Compound  Case  Functional  Remark  Resonant phonon-scattering frequency [THz]
4H-SiC  tin dopant on a silicon site (SnSi), 4H structure, h site of the Si sublattice, charge-neutral defect  r2SCAN + T-matrix  not checked against measurements  4.7